{"compound": "electron-impact ion-pair formation from gas-phase NHF₂ giving NF₂⁺ and H⁻", "method": "r2SCAN-D4//ωB97X-D3(BJ)", "remark": "not checked against measurements", "thermochemical threshold energy at 0 K [eV]": 13.87}
{"compound": "the reaction Ir(MeCp)(chd)(g) + 63/4 O2(g) → Ir(s) + 12 CO2(g) + 15/2 H2O(g)", "system": "chd: 1,3-cyclohexadiene", "method": "rev-vdW-DF2", "remark": "this method missed its lab check, putting depositions too far uphill", "electronic reaction energy [eV]": -66.17, "reaction free energy with each gas at 1 bar (200 °C) [eV]": -67.40, "reaction free energy with each gas at 1 bar (300 °C) [eV]": -67.74, "reaction free energy with each gas at 1 bar (400 °C) [eV]": -68.09}
{"compound": "gas-phase dissociative electron attachment e⁻ + BuPO3H2 → CH3CH2CH2CH2PO2OH⁻ + H", "system": "parent molecule: butylphosphonic acid", "method": "B2GP-PLYP-D3(BJ)//ωB97X-D3(BJ)", "remark": "not checked against measurements", "thermochemical threshold energy at 0 K [eV]": 0.77}
{"compound": "YNiGa₂", "space_group": "Cmcm", "system": "r2SCAN cell and atomic positions, with b > c > a", "method": "HSE06 + Boltzmann transport with a constant mean free path", "remark": "the same calculation in r2SCAN missed its lab check; so anisotropic that a polycrystal's value can lie far from the mean", "ordinary weak-field Hall coefficient at 295 K (negative if electron-like) (field along a) [×10⁻¹⁰ m³/C]": 1.40, "ordinary weak-field Hall coefficient at 295 K (negative if electron-like) (field along b) [×10⁻¹⁰ m³/C]": 5.00, "ordinary weak-field Hall coefficient at 295 K (negative if electron-like) (field along c) [×10⁻¹⁰ m³/C]": 2.57, "ordinary weak-field Hall coefficient at 295 K (negative if electron-like) (averaged over directions) [×10⁻¹⁰ m³/C]": 2.99}